Calculated properties

(001)-oriented polar orthorhombic ZrO₂ (space group Pca2_1) between short-circuited titanium-terminated TiN(111) electrodes, 8 cation planes thick, rock-salt TiN strained to fit the film, abrupt single-domain model, polarization counted from cubic fluorite, with 1 O added for each outermost cation at its top interface, polarized away from the top interface
functional: PBEsol on r2SCAN+rVV10 geometries
remark: not checked against measurements
out-of-plane E-field in the film (negative if depolarizing): -3.5 MV/cm

NH₂O⁻-induced Si–Si cleavage of SiH₂(OH)-SiH₃ in water (cluster model for Si), 3 additional explicit water molecules, 1 M etchant, associative pathway, not the lowest path found
functional: ωB97M-V/C-PCM//B3LYP-D4
remark: this method missed its lab check
Δ‡G at 25 °C (greatest increase from the reactants or any preceding local minimum): 30.3 kJ/mol

amorphous 1:3:2 indium-gallium-zinc oxide, Zn atom (bonded to 5 O at 1.96 to 2.20 Å), quenched sample no. 8, free of defects
functional: HSE06 on r2SCAN geometries
remark: such values missed their lab check; a learned potential made the glass
QCC C_Q for Zn-67: -5.6 MHz

MoSi₂ [I4/mmm], vacancy-mediated manganese diffusion, substitutional on the Mo site, paired with V_Mo
functional: optB86b-vdW on r2SCAN geometries
remark: the same calculation in r2SCAN missed its lab check; may not be converged with the cell's size; an upper bound; a lower path may be missing
activation energy of diffusion at a fixed vacancy concentration: 5.74 eV

reconstructed alpha-cristobalite SiO₂(101) slab with NH₂, 4.9 HCl per nm² adsorbed, removal of one surface atom as SiCl4(g), 1.63 nm² supercell
functional: HSE06//r2SCAN+rVV10
remark: not checked against measurements; an upper bound; the surface is metastable, as it has a lower form
removal energy at the easiest site found, with any ligands taken from the surface: 5.88 eV

diamond cubic Si, substitutional tin dopant next to a copper interstitial (Sn_Si–Cuᵢ), charge 0, spin 1/2, about C2v symmetry, nucleus: Sn with 4 Si at 2.53 to 2.59 Å and 1 Cu at 2.77 Å, part of the defect, 2.77 Å from the atom with the most spin
functional: r2SCAN on HSE06 geometries
remark: probably depends on the cell's size
integrated spin magnetization in the atom's Voronoi volume: 0.007 electrons

H-terminated Si(001)-(2×1) slab with both in-plane lattice constants changed by −3.0%, neutral N atom on Si's site, cell area 2.22 nm²
functional: r2SCAN+rVV10
remark: includes a rearrangement of the surface
mean length of the N atom's bonds to the host (in the top atomic layer): 1.95 Å
mean length of the N atom's bonds to the host (in the third atomic layer (between the dimer rows)): 1.82 Å
mean length of the N atom's bonds to the host (in the third atomic layer (under a dimer row)): 1.80 Å
mean length of the N atom's bonds to the host (in the fourth atomic layer (between the dimer rows)): 1.83 Å
mean length of the N atom's bonds to the host (in the fourth atomic layer (under a dimer row)): 1.96 Å
mean length of the N atom's bonds to the host (in the sixth atomic layer): 1.83 Å

InN (10-10) surface, otherwise clean, reaction OH* + H* → O* + H2(g) (elimination from an adsorbed fragment; the group's H leaves with the other site's H) at two bonded surface atoms (In-OH and N-H), 1.61 nm² supercell
functional: rev-vdW-DF2//r2SCAN+rVV10
remark: not checked against measurements; a spin crossing wasn't calculated; its electronic state is in doubt; the path's product lies well above the lowest; the surface rearranged as it relaxed
reverse activation energy from the adsorbed products: 0.16 eV

amorphous oxide of In and Zn in the atomic ratio 2:1, O atom (bonded to 4 In at 2.15 to 2.30 Å), quenched sample no. 8, free of defects
functional: HSE06 on r2SCAN geometries
remark: such values missed their lab check; a learned potential made the glass; the sign means little, as η is near 1
¹⁷O quadrupole coupling C_Q (eQV_zz/h): -2.32 MHz

orthorhombic antipolar Hf₀.₅Zr₀.₅O₂ (space group No. 61, Pbca) containing calcium on 6.25% of its cation sites and charge-balancing oxygen vacancies on 3.12% of its O sites, film constrained in plane to the (001) net of the polar phase, biaxially strained by -2%, own lowest-energy orientation, alloy modeled by one Hf₁₅Zr₁₅Ca₂O₆₂ SQS
functional: PBEsol
remark: not checked against measurements
ΔE relative to the polar Pca2_1 film: -44.9 meV per formula unit

isolated Sn adatom on monolayer-H-covered diamond(111), one H bonded to each top C atom
functional: transition-state theory on r2SCAN+rVV10
remark: this method missed its lab check on barriers; the search for paths was incomplete; the prefactor is assumed, and may be tenfold off; only a scale, as the barrier is under 3 kT
surface-diffusion hop rate per path, lowest-barrier direction, 25 °C: 1.9e+12 s⁻¹
surface-diffusion hop rate per path, lowest-barrier direction, 100 °C: 3.1e+12 s⁻¹
surface-diffusion hop rate per path, lowest-barrier direction, 250 °C: 5.6e+12 s⁻¹
surface-diffusion hop rate per path, lowest-barrier direction, 400 °C: 8.4e+12 s⁻¹

partially Cl-substituted Ge(100)-(2×1):H (one H per dimer atom, 0.8 H nm⁻² exchanged for Cl), removal of one surface atom as GeCl(g), 1.28 nm² supercell
functional: rev-vdW-DF2//r2SCAN+rVV10
remark: not checked against measurements; an upper bound
removal energy at the easiest site found, with any ligands taken from the surface: 4.39 eV

Sb cluster with 2 atoms on Ag(111), lowest total energy among the structures sampled, no cluster-surface reaction
functional: RPBE
remark: the same calculation in r2SCAN+rVV10 missed its lab check
Eb = [n E_adatom/slab − E_cluster/slab − (n − 1) E_slab]/n: 0.24 eV
E_(N−1) + E1 − EN (adsorbed clusters and isolated adatom): 0.47 eV
per-atom atomization energy of the supported cluster, to free atoms and the bare surface: 2.28 eV

a perfect crystal of CsCl-type RhAl, pulled normal to (111) at 0 K with the lateral lattice held and no shear, in its smallest cell, which allows no slip, tension positive
functional: PBEsol
normal stress at 0% elongation: 0.0 GPa
normal stress at 3% elongation: 9.7 GPa
normal stress at 6% elongation: 16.7 GPa
normal stress at 9% elongation: 21.6 GPa
normal stress at 12% elongation: 25.0 GPa
normal stress at 15% elongation: 27.1 GPa

amorphous In-Ga-Zn oxide (In:Ga:Zn = 1:4:1), O atom (bonded to 3 Ga; 3.80 Å from the defect) at an O vacancy holding two H (charge +2; as one H on metal and a hydroxyl; the missing O was bonded to 1 In, 1 Ga and 1 Zn; nearest metals Ga at 2.0 Å, In at 2.2 Å, Zn at 2.2 Å, Ga at 3.2 Å and Ga at 3.8 Å)
functional: r2SCAN
remark: such values missed their lab check; a learned potential made the glass
¹⁷O quadrupole coupling C_Q (eQV_zz/h): 5.24 MHz
asymmetry parameter η of the electric field gradient tensor: 0.40

wurtzite GaN [P6₃mc], gallium-site cadmium next to gallium-site cadmium (CdGa–CdGa), charge +1, spin 3/2, about C1 symmetry, nucleus: Ga with 4 N at 1.94 to 1.95 Å, 3.85 Å from the atom with the most spin, mean of 2 alike
functional: r2SCAN on HSE06 geometries
⁶⁹Ga quadrupolar coupling constant CQ: 5.00 MHz
integrated spin magnetization in the atom's Voronoi volume: -0.003 electrons